Computed values

theta-Al2O3 (C2/m), N on O's site, on the O site with 4 Al neighbours at a mean 1.93 Å, net spin 1 μB at charge 0 and 0 μB at charge -1, in a metastable form at charge 0
functional: r2SCAN + one-dimensional multiphonon theory with HSE06 coupling
remark: from an extrapolated curve; near or past the s-wave limit, so it only shows fast capture; such values missed their lab check badly, and real capture can be far faster
σp (direct multiphonon, 300 K, q = -1): 3.3e-13 cm²

NiSi2 (Fm-3m, #225), Cu diffusion by exchange with a vacancy, substitutional on the Ni site, paired with V_Ni
functional: optB86b-vdW on r2SCAN geometries
remark: the same calculation in r2SCAN missed its lab check; an upper bound
activation energy for diffusion with a frozen-in vacancy concentration: 2.84 eV

Si-I, N_Si–S_Si complex, charge 0, spin 1/2, about C3v symmetry, nucleus: N with 3 Si at 1.83 Å, part of the defect, 4.48 Å from the atom with the most spin
functional: PBEsol on HSE06 geometries
remark: the cell is far too small for this state; sensitive to the k-mesh
a_iso(¹⁴N): 20.4 MHz
nitrogen-14 anisotropic hyperfine parameter (A∥ − a)/2: 0.48 MHz
CQ(¹⁴N): -3.01 MHz
site spin magnetisation (Voronoi-cell integration): 0.018 electrons

a shorted capacitor of polar (Pca21) HfO2 (001) between Ta-ended TaN(111) electrodes, 8 cation planes thick, rock-salt TaN strained to fit the film, abrupt single-domain model, polarization counted from cubic fluorite
functional: spin-polarized r2SCAN+rVV10 on geometries relaxed without spin
remark: the same calculation in r2SCAN+rVV10 missed its lab check; an electrode reconstructed; includes any change in the interface's bonding
switching-induced shift of the electron injection barrier (P away from minus toward the electrode): -0.86 eV

second intermediate in the aqueous cleavage of the Si-N bond of Si(OSiH3)(NH2)2-NHSiH3 (a cluster model of silicon oxynitride) by HF2⁻ with NH4⁺, 3 further explicit waters, etchant at 1 mol/L, its parts already together, associative path; at this point: adduct
functional: B3LYP-D4/C-PCM
internuclear distance of the scissile Si–N bond to the leaving group: 1.713 angstrom
length of the new Si-F bond: 1.715 angstrom
angle of the new bond relative to the bond to the leaving group: 91 degrees

SiH3SiHSiH3 adsorption on NiSi(111) terminated by both Ni and Si, bearing 1.9 preadsorbed ethylcyclopentadienyl ligands per nm², cell cross-section 1.54 nm^2
functional: RPBE//rev-vdW-DF2
remark: the same calculation in rev-vdW-DF2 missed its lab check on clean surfaces; the clean surface's cell may differ in width
adsorption energy penalty vs. the clean surface (positive = weaker binding): 0.16 eV

reactant complex of the gas-phase ligand exchange Ti(N(CH3)2)4 + Al(CH3)2Cl → Ti(N(CH3)2)3Cl + Al(N(CH3)2)(CH3)2, singlet state
functional: ωB97X-D3(BJ)
r(Ti–N) of the scissile bond: 2.11 angstrom
Ti–N Mayer BO (bond cleaved in the reaction): 0.55
r(Al–Cl) of the scissile bond: 2.20 angstrom
Al–Cl Mayer BO (bond cleaved in the reaction): 0.91
distance between the Ti and Cl atoms that become bonded in the reaction: 3.52 angstrom
Ti–Cl Mayer BO (bond made in the reaction): 0.12

HfO2 in the polar orthorhombic Pca2_1 structure with Y replacing 12.5% and Ti replacing 6.25% of the cations, charge-balanced by vacancies on 3.12% of the O sites, σ = 0, Hf26Y4Ti2O62 SQS (one configuration), homogeneous P reversal through Pbcm, O anions traversing the metal planes
functional: HSE06 on r2SCAN+rVV10 geometries
remark: the polar phase is strongly distorted
theoretical Eg (at the transition state): 4.72 eV

monoclinic HfO2 of space group P21/c doped with Sc at a 6.25% cation-site fraction and H at a 3.12% anion-site fraction, zero pressure, one Hf30Sc2O62H2 SQS
functional: PBEsol
average low-frequency dielectric constant at constant strain: 17.8
minimum principal value of the static relative permittivity tensor at fixed strain: 14.9
ε2^S (static, ε1^S ≤ ε2^S ≤ ε3^S, principal values): 18.5
largest principal static εr at constant strain: 20.0

a single Rh adatom on two layers of pseudomorphic Rh on Cu(111)
functional: r2SCAN+rVV10
remark: not checked against measurements; a lower route may have been missed; the adatom is partly embedded, or the surface buckles under it; probably depends on the cell's size; the slab's magnetism may be an artefact; the added element's arrangement is assumed
Ea for hopping along the fast-diffusion direction: 0.239 eV
hopping diffusion barrier along the second easiest direction: 0.353 eV

slab model of the antipolar orthorhombic Pbca Hf0.5Zr0.5O2 (010) surface (free-standing, 6 cation layers), planes indexed in a 10.0 × 5.2 × 5.1 Å lattice, alternating hafnium and zirconium planes, NH replacing oxygen at 2 site(s) per 51 Å² on each face
functional: r2SCAN+rVV10
remark: the same calculation in HSE06 missed its lab check; sensitive to the arrangement of H; the k-mesh can miss a band edge
ionisation energy from the bulk band edge (face with the higher vacuum level): 7.89 eV
bulk-based ionization potential (IP) of the surface with lower E_vac: 7.73 eV

*CH3NC(CH3)NCH2 → *CH3NC(CH3)NCH + *H on NiAl(100) (Al-terminated)
functional: optB88-vdW//rev-vdW-DF2
remark: the same calculation in rev-vdW-DF2 missed its lab check
Ea from the adsorbed reactant: 1.03 eV
saddle-point energy with respect to the gaseous reactant: -3.32 eV

Ta(CH3)3Cl2(ads) on TaSi2(10-12) (Si-term., 3.9 N(CH3)2/nm² preadsorbed), cell cross-section 1.53 nm^2
functional: optB88-vdW//rev-vdW-DF2
remark: the same calculation in rev-vdW-DF2 missed its lab check on clean surfaces
adsorption energy, with more negative values meaning stronger binding: -0.68 eV

cubic Y2O3 (Ia-3), Al on Y's site next to interstitial H, charge 0, spin 1/2, on the Y site with 6 O at a mean 2.28 Å, about C1 symmetry, nucleus: Y with 6 O at 2.20 to 2.46 Å, 3.97 Å from the atom with the most spin
functional: HSE06
remark: this charge is never the stable one; the isotropic part lacks core polarization
smallest-magnitude principal value of the ⁸⁹Y hyperfine tensor: -14.4 MHz
intermediate-magnitude principal component of A(⁸⁹Y): -14.5 MHz
largest-magnitude principal component of A(⁸⁹Y): -21.7 MHz

Cl transfer to the surface (SiH2Cl2* → SiH2Cl* + Cl*) on the Si-terminated (112) slab of tetragonal WSi2 with a preadsorbed Br layer of 6.4 atoms nm⁻², cell cross-section 1.24 nm^2
functional: harmonic transition-state theory on r2SCAN+rVV10//rev-vdW-DF2
remark: the same calculation in rev-vdW-DF2 missed its lab check on clean surfaces' barriers; the layer has a lower arrangement that the search missed; the surface itself rearranges
base-10 logarithm of the reaction probability per incident gas molecule at 300 °C, if not blocked by the layer: -19.0

Pca2₁ ZrO2 with 6.25% Ga on cation sites, compensated by vacancies on 1.56% of O sites, biaxially strained (+2%) (001) film, single Zr30Ga2O63 SQS, coherent polarization reversal, O-crossing path through Pbcm (cation planes traversed)
functional: r2SCAN
remark: not checked against measurements
switching barrier Eb: 169.9 meV per formula unit
end-point energy difference of the switching path (final minus initial) at fixed dopant arrangement: 8.0 meV per formula unit
half of the polarisation reversal 2P_s along the c-axis: 76.9 μC/cm2

2H-WSe2 (P6_3/mmc, #194), Cl_Se–P_Se complex, 2H polytype, at the measured lattice, charge 0, C3v symmetry, local vibrational mode: the highest of 2
functional: RPBE
mode frequency (harmonic): 375 cm^-1

body-centered tetragonal NbO2 (I4_1/a, #88), Mo_i
functional: DD-RSH-CAM
remark: this charge state isn't settled
Mo–O nearest-neighbour bond length for charge +4: 2.08 angstrom
Mo–O nearest-neighbour bond length for charge +2: 2.07 angstrom

wurtzite GaN alloyed with Zn and Hf at 8.33% and 8.33% of the cation sites, respectively, (0001) monodomain film, in-plane biaxial strain +2%, a single quasi-random Ga40Zn4Hf4N48 configuration
functional: r2SCAN
remark: not checked against measurements
elastic constant C11: 298 GPa
elastic constant C12: 108 GPa
elastic constant C13: 96 GPa
elastic constant C33: 297 GPa
elastic constant C44: 91 GPa

free-standing GaSe monolayer with an Pt adatom
functional: HSE06
remark: the same atoms are lower as another defect; a hybrid suits the metal reservoir poorly; not checked against measurements
defect formation energy in the neutral charge state, with the Pt chemical potential set by fcc Pt: 1.63 eV

gaseous SbH, name: antimony monohydride
functional: G0W0@ωB97X-D3(BJ)//ωB97X-D3(BJ)
remark: not checked against measurements
ionization energy of occupied level 1, counted from the highest, degenerate levels grouped: 8.9 eV
ionization energy of occupied level 2, counted from the highest, degenerate levels grouped: 10.8 eV
ionization energy of occupied level 3, counted from the highest, degenerate levels grouped: 11.5 eV
ionization energy of occupied level 4, counted from the highest, degenerate levels grouped: 16.5 eV
ionization energy of occupied level 5, counted from the highest, degenerate levels grouped: 17.9 eV

bare wurtzite ZnO(10-10), ordered monolayer of the thiol C11H25NS (R-SH → RS* + H*, R = 11-aminoundecyl, H* on a surface anion), 4.47 molecules per nm², 3 per cell
functional: optB88-vdW on rev-vdW-DF2 geometries
remark: not checked against measurements
per-molecule reaction energy ΔEr (from the uncoated surface and gaseous reactant, ΔEr < 0 favorable): -3.17 eV

4H-SiC (P6_3mc, #186), pair made of Mg substituting for Si and vanadium substituting for Si, 4H polytype, charge +1, spin 1, on the hexagonal site of Si and the quasi-cubic site of Si, about Cs symmetry, nucleus: C with 4 Si at 1.88 to 1.90 Å, 2.9 Å from the atom with the most spin, mean of 2 alike
functional: HSE06
carbon-13 contact hyperfine coupling: 5.08 MHz
b(¹³C) (where A∥ = a + 2b): 3.08 MHz
site spin magnetisation (Voronoi-cell integration): 0.055 electrons
s contribution to the site's PAW-sphere spin magnetisation: 0.003 electrons
p-orbital spin population in the atom's PAW sphere: 0.034 electrons

amorphous Si44O66 cell representing SiOₓ at x = 1.5, reaction Si-O + NH3 → Si-NH2 + H-O of one molecule with one Si-O bond, one representative site, d(Si–O) = 1.61 Å, ∠Si–O–Si = 165°, attacked Si bound to 4 O, leaving O to 2 Si
functional: r2SCAN+rVV10
remark: not checked against measurements; the glass is a bond-switching model; other bonds change too
ΔE(free molecule + empty glass → pre-reaction complex): -0.62 eV

diamond-cubic Ge (Fd-3m), C on Ge's site next to N on Ge's site, net spin 1 μB at charge 0 and 0 μB at charge -1
functional: HISS
remark: such values missed their lab check
luminescence band width at 0 K for capture of an electron by the defect with charge 0: 0.14 eV
emission linewidth at 0 K for hole capture by the -1 charge state: 0.14 eV

reaction Rh(cod)(Cp)* + O* → Rh(cod)* + cyclo[CH(O)CHCHCHCH]* on Rh(100), cod: 1,5-cyclooctadiene
functional: RPBE//rev-vdW-DF2
remark: the path may rise further; the barrier may be too low, as DFT didn't follow the whole path; only an estimate, as no saddle converged
Ea relative to separately adsorbed reactants: 0.54 eV

hexagonal La2O3 (P-3m1, #164), H_i–O_i complex, charge +1, at a 6-fold site of O, C1 symmetry, local vibrational mode: the highest of 4, mainly a stretch of O-H
functional: PBEsol at r2SCAN's lattice
mode frequency (harmonic): 3286 cm^-1

Ru2Al3 (I4/mmm), dissolved Nb, rich limits set by the pure elements or spontaneous vacancies, ignoring other compounds
functional: r2SCAN
remark: this method missed its lab check; this route is in doubt
Q (V_Ru mechanism, equilibrium, Ru-rich, from the most stable site): 8.54 eV
activation energy for Al-vacancy-mediated diffusion at equilibrium under Ru-rich conditions, referenced to the most stable site: 3.28 eV
activation energy for Ru-vacancy-mediated diffusion at equilibrium under Al-rich conditions, referenced to the most stable site: 3.65 eV
Q (V_Al mechanism, equilibrium, Al-rich, from the most stable site): 4.77 eV

indium gallium oxide (amorphous, 1 In per 1 Ga), O atom (of a hydroxyl; neighbours Ga at 1.92 Å (which has 4 O), In at 2.15 Å (4 O); H at 0.987 Å; 0.99 Å from the defect) at an O vacancy holding two H (charge +2; as one H on metal and a hydroxyl; the missing O was bonded to 3 In and 1 Ga; nearest metals In at 2.0 Å, In at 2.2 Å, Ga at 2.4 Å, In at 2.8 Å and In at 3.8 Å)
functional: HSE06 ΔSCF on r2SCAN geometries
remark: a learned potential made the glass; without the cell's charged background, about 0.2 eV higher per unit of positive charge
EB(O 1s) − ⟨EB(O 1s, defect-free film)⟩: 1.68 eV

vitreous MgSiO3, reaction Si-O + H2 → Si-H + H-O of one molecule with one Si-O bond, one scissile bond (1.56 Å, chosen for a low TS), attacked Si center bound to 4 O, leaving-group O to 1 Si and 1 Mg at 144° to the scissile bond
functional: r2SCAN on r2SCAN+rVV10 geometries
remark: barely checked against measurements; a learned potential made the glass; probably about 0.2 eV too low, to judge by coupled cluster on molecules; the search is unsure in glasses with a metal; the attacked bond doesn't fully break
transition-state energy relative to the gas-phase molecule and pristine glass: 1.78 eV

Cl-segregated Cu(111)/wz-AlN(000-1) coincidence interface, N-terminated, areal solute density 1/0.72 nm⁻², commensurate 13:9 surface cells, θ = 13.9°, ε(AlN) = -2.2%, -2.2%
functional: PBEsol
remark: not checked against measurements; an idealized interface, with no sites tried inside the AlN; the cell's two interfaces act on each other across the thin layer; it's nearly two separate defects in one place; may depend strongly on the coverage
impurity segregation energy from substitutional solution in bulk copper, energetically most favourable site (negative if bound): -1.59 eV

PF3 adsorbed on Ru/Si-terminated CsCl-type RuSi(110) precovered with 14.4 Si per nm², 0.97 nm² cell
functional: rev-vdW-DF2
remark: an adsorbed state may be short-lived
total net Bader charge summed over the adsorbate atoms: -0.06 e
change in surface work function after adsorption: 0.39 eV
top harmonic vibrational frequency of the adsorbed species: 811 cm^-1